DFT results

* WSi<sub>2</sub> [I4/mmm], C11b structure, in biaxial tension in (100), equal strains in the plane, free along its normal: r²SCAN biaxial modulus (at small strain) 570 GPa